Simulation summary

* tetragonal GaSb2O6 (space group #136): r²SCAN wavelength (dip in reflectance) 700 nm, reflectance (dip in reflectance) 2 %
* triclinic NaLi2PuCl8 (space group #2): r2SCAN+U nearest neighbours (Li–Cl) 2.29 Å, nearest neighbours (Pu–Cl) 2.50 Å, nearest neighbours (Na–Cl) 2.67 Å